Compound	Space group	Theory	ΔH_f [eV per atom]
RhPd8	I4/mmm	MACE-MPA-0 (machine-learned potential)	0.03
YLuLa6O2	Pmma	r2SCAN+D3(BJ)	-1.26